According to HISS, H interstitial in an amorphous In-Zn mixed oxide (In:Zn = 1:2 by moles of metal) (remark: a learned potential made the glass; leaves out levels buried in the valence band; some of its traps are shallow in r2SCAN, and may ionise in a larger cell) has a site-to-site spread (SD) of the occupied H Kohn-Sham eigenvalue, charge state -1 of 0.30 eV.
At the ωB97M-V//r2SCAN+rVV10 level, the ligand transfer F* + Hacac → acac* + HF, which hands acac to a top Al atom (originally bonded to 3 O and 3 F) on surface-fluorinated α-Al₂O₃(0001), 15.3 F nm⁻² (1.37 nm² cell) (remark: not checked against measurements) shows an E_ads of the reactant prior to reaction (more negative = stronger binding) of -0.50 eV and a reaction energy from the separated reactants to the separated products, in the surface's lowest form found of 1.31 eV.
According to rev-vdW-DF2, SiBrI3 adsorbed on Si-terminated TaSi2(10-12) (remark: some starts fell apart, so it may be short-lived) has a shortest interfacial I–Ta bond, adsorbate I to surface Ta of 3.03 Å, a shortest interfacial I–Si bond, adsorbate I to surface Si of 3.10 Å, a length of the Br–Si bond in the adsorbed state of 2.23 Å and a largest Si-I bond length inside the adsorbate of 2.57 Å.
At the transition-state theory on optB88-vdW//r2SCAN+rVV10 level, the reaction O-H* + Hf(MeCp)2Me(OMe) → O-Hf(MeCp)2(OMe)* + CH4 (Hf(MeCp)2Me(OMe) = methoxo(methyl)bis(methylcyclopentadienyl)hafnium) on amorphous SiO2 with 4.1 OH per nm² (1.45 nm² cell, gas at 10 Pa) (remark: r2SCAN+rVV10 missed its lab check on sticking probabilities; a lower path may exist; one patch of a glass that a learned potential made; the reference surface relaxed to a lower form; the slab has a lower form; with estimated vibrations) shows a base-10 logarithm of the per-site net rate in s⁻¹ at 150 °C, assuming no competing reactions of 3.7, a base-10 logarithm of the per-site net rate in s⁻¹ at 250 °C, assuming no competing reactions of 4.1, a base-10 logarithm of the per-site net rate in s⁻¹ at 350 °C, assuming no competing reactions of 4.0 and a base-10 logarithm of the per-site net rate in s⁻¹ at 450 °C, assuming no competing reactions of 3.5.
At the DFT (PBEsol) level, the step along [1-210] (that of faces tilted towards (10-10)) on the (10-11) surface of Ru (P6₃/mmc, #194) (unreconstructed, terrace ending in a close pair of planes, one layer high, from the vicinal (40-43) surface with terraces 18.2 Å wide, second lowest-energy edge termination in PBEsol, whose least coordinated atom is Ru with 6 neighbours, mean over the Ru atoms with 9 neighbours within 3.15 Å) shows a displacement Δz from the ideal bulk site along the outward normal of the vicinal surface of -0.06 Å, an average relative bond-length change Δd/d_bulk of -1.1 % and a centre of the occupied d band (εd − EF) of -2.75 eV.
According to r2SCAN+rVV10, SiH₄/In₀.₅Ga₀.₅As(110), clean surface (coverage 0.69 per nm², intact) (remark: the alloy is an ordered stand-in) has a slab deformation energy of 0.01 eV, an adsorbate distortion energy of 0.01 eV, an interaction term of the adsorption energy, with adsorbate and surface in their deformed geometries of -0.37 eV, a nonlocal dispersion contribution to the adsorption energy of -0.16 eV, an adsorption ΔZPE of 0.03 eV and a top harmonic vibrational wavenumber of the adsorbate of 2253 cm⁻¹.
At the PBE0-D3(BJ)//ωB97X-D3(BJ) level, the gas-phase dissociative electron attachment e⁻ + GeCl2(PMe3) → GeCl2⁻ + PMe3 (remark: not checked against measurements) shows a 0 K thermochemical limit for the reaction of -0.23 eV.
According to LAK on r2SCAN geometries, ZnO (P63mc) at a doping level of 2.6×10²¹ cm⁻³ (6.25% substitution of Zn by Nb) (periodic array of neutral dopants, at the undoped r2SCAN lattice, no spin-orbit coupling) (remark: the same calculation in HSE06 missed its lab check) has a theoretical bandgap shift of the undoped host with the same number of added electrons and a uniform compensating background of -0.026 eV, a blue shift of the absorption edge of the undoped host at the same electron concentration in jellium of 1.948 eV, a m*_opt (undoped host + jellium, same electron concentration) of 0.579 mₑ and an unscreened plasma energy ħω_p of the undoped host at the same electron density in jellium of 2.51 eV.
According to LAK on r2SCAN geometries, an O atom (bonded to 2 Ga and 1 Zn; 2.72 Å from the defect) at an O vacancy (charge +2; the missing O was bonded to 1 In, 2 Ga and 1 Zn; nearest metals Ga at 2.1 Å, Ga at 2.2 Å, In at 2.5 Å, Zn at 2.8 Å and Ga at 3.7 Å) in low-density non-crystalline InGaZnO₄ (mass density 5.53 g/cm³) (remark: such values missed their lab check; a learned potential made the glass) has an oxygen-17 quadrupolar coupling C_Q of 4.72 MHz.
At the HSE06 on r2SCAN geometries level, niobium-doped R3m InGaZnO₄ with a dopant concentration of 1.4×10²¹ cm⁻³ (11.1% of the indium sites) (crystal with Ga and Zn in separate layers, periodic array of neutral dopants, at the undoped r2SCAN lattice, site symmetry m, no spin-orbit coupling) (remark: not checked against measurements; another form is close in energy, and other methods may prefer it) shows a penetration of the Fermi level into the conduction band of 1.266 eV.
At the HSE06+D3(BJ)//r2SCAN+rVV10 level, a 2-atom Mo cluster on bare monoclinic HfO2(-111) (lowest form found, unreacted with the surface) (remark: the same calculation in r2SCAN+rVV10 missed its lab check) shows a binding energy per atom relative to free atoms (positive = bound) of 2.62 eV.
According to r2SCAN with HSE06 band edges, tin replacing zirconium in zircon (ZrSiO₄) (remark: the host's gap may be too narrow) has a (0/−2) CTL above the VBM of 5.05 eV and a (0/−2) CTL below the CBM of 1.40 eV.
At the optB88-vdW//rev-vdW-DF2 level, OSiO* → SiO* + O* on Al/Ir-terminated IrAl(110) (remark: the same calculation in rev-vdW-DF2 missed its lab check) shows a forward activation barrier from the adsorbed reactant of 1.34 eV.
At the r2SCAN meta-GGA level, Ga-doped Si₃Ge (P-4m2, 2.08% of Ge sites substituted, 2.5×10²⁰ cm⁻³) (ordered alloy, periodic array of neutral dopants, at the undoped r2SCAN lattice) (remark: not checked against measurements) shows a Δ(E_VBM − EF) on switching on spin-orbit coupling for the pristine host in the rigid-band approximation (RBA) at the same p-type carrier density of 0.035 eV.
At the r2SCAN-D4//ωB97X-D3(BJ) level, the gas-phase formation of SnHCl₃ and BH₂Cl from SnCl₄ and BH₃ via ligand exchange (remark: not checked against measurements) shows an enthalpy of the singlet transition state relative to the separated reactants at 298 K of -13.3 kJ/mol.
At the PW6B95-D3(BJ)//ωB97X-D3(BJ) level, the product complex of the gas-phase abstraction RuCl4 + SiCl3 → RuCl3 + SiCl4 (doublet) (remark: not checked against measurements; a ground state's spin is unsure) shows a ΔH(298 K) relative to separated reactants of -205.1 kJ/mol.
At the ωB97M-V//ωB97X-D3(BJ) level, the gas-phase abstraction Ir(MeCp)(cod) + H → Ir(cyclo[CH2CH2CHCHCH2CHCHCH])(MeCp) + H2 (cod: 1,5-cyclooctadiene) (remark: this method missed its lab check on activation energies) shows an enthalpy of activation at 298 K (doublet pathway, from separated reactants) of 15.7 kJ/mol.
At the ωB97M-V/C-PCM//B3LYP-D4 level, the aqueous Si(OH)₃-SnH₃ + HF₂⁻ reaction (Si–Sn cleavage, SiGeSn cluster model) (3 further explicit waters, etchant at 1 mol/L, associative path) (remark: this method missed its lab check) shows a ΔGRC relative to isolated reactants (T = 25 °C) of 6.3 kJ/mol, a G_rel of the 1st TS (forming Si–F bond, 25 °C, zero at separated reactants) of 43.8 kJ/mol, a relative Gibbs energy of intermediate 1 (adduct, 25 °C, separated reactants = 0) of 15.5 kJ/mol, a Gibbs free energy of the second intermediate (bond cleaved, new group on the central atom) relative to the separated reactants at 25 °C of -29.1 kJ/mol, a free energy of the H-transfer transition state TS3 relative to the isolated reactants at 25 °C of -21.6 kJ/mol and a Gibbs free energy change from the separated reactants to the product complex at 25 °C of -89.9 kJ/mol.
At the HSE06 hybrid DFT level, an oxygen vacancy in hafnium zirconium oxide HfZrO₄ (Pc, #7) (polar orthorhombic phase, Hf and Zr in alternate (001) planes, charge -1, spin 1/2, on the O site with 2 Hf and 2 Zr at a mean 2.19 Å, about C1 symmetry, nucleus: Hf with 7 O at 2.04 to 2.23 Å, 3.93 Å from the atom with the most spin) (remark: hardly checked against measurements for such a metal; the isotropic part lacks core polarization) shows a ¹⁷⁷Hf principal hyperfine coupling constant (smallest in magnitude) of 7.35 MHz, an intermediate-magnitude principal value of the ¹⁷⁷Hf hyperfine tensor of 7.47 MHz and a largest-magnitude principal value of the ¹⁷⁷Hf hyperfine tensor of 8.50 MHz.
According to r2SCAN+rVV10, a 3-atom Sb cluster on bare cubic TaN(100), distorted (unreacted with the surface) (remark: this method missed its lab check; the slab's magnetism may be an artefact; a soft, vacancy-free slab, unlike the real crystal) has an energy of the heaped or upright form less the flat-lying form of 1.58 eV.
According to LAK on r2SCAN geometries, an O atom (bonded to 1 Ga and 3 Zn; 3.89 Å from the defect) at interstitial H (charge -1; as H on metal; nearest metals Zn at 1.7 Å, In at 1.9 Å, Zn at 2.3 Å, Zn at 2.9 Å and Ga at 3.1 Å) in In-Ga-Zn oxide (amorphous, 1:1:2 metal atomic ratio) (remark: such values missed their lab check; a learned potential made the glass; usually not the lowest form at this charge; includes a lasting rearrangement of the glass) has an oxygen-17 quadrupolar coupling C_Q of -1.01 MHz.
According to harmonic transition-state theory on RPBE//rev-vdW-DF2, Mo(PF₃)₆* → Mo(PF₃)₅* + PF₃* on Si-terminated tetragonal MoSi₂(112) has a log10 of the backward rate constant in site⁻¹ s⁻¹ at 300 °C and unit coverages of 7.1 and a log10 of the fraction of gas-phase collisions with the surface that lead to reaction at 300 °C of -22.9.
At the r2SCAN meta-GGA level, carbon replacing aluminum in w-AlN (charge -1, atom: Al with 4 N at 1.88 to 1.96 Å and 1 C at 2.21 Å, 2.2 Å from the defect) shows a ground-state Bader charge of Al of 2.40 e and a change in Al Bader charge relative to the perfect crystal of 0.00 e.
According to HSE06 on r2SCAN geometries, a Zn atom (neighbours O at 1.95, 1.97, 2.10, 2.11 and 2.48 Å; nearest metal Zn at 2.85 Å; 4.31 Å from the defect) at interstitial H (charge 0; as H on metal; nearest metals Zn at 1.7 Å, In at 2.0 Å, Zn at 2.7 Å, In at 2.8 Å and Zn at 3.2 Å) in In-Ga-Zn oxide (amorphous, 1:1:4 metal atomic ratio) (remark: a learned potential made the glass; the structure isn't a minimum in HSE06; the isotropic part lacks core polarization; this form is never the stable one in HSE06) has an isotropic HFCC of ⁶⁷Zn of -12.1 MHz, a smallest-magnitude principal value of the ⁶⁷Zn hyperfine tensor of -10.8 MHz, an intermediate-magnitude ⁶⁷Zn A-tensor principal component of -11.4 MHz and a largest-magnitude ⁶⁷Zn A-tensor principal component of -14.0 MHz.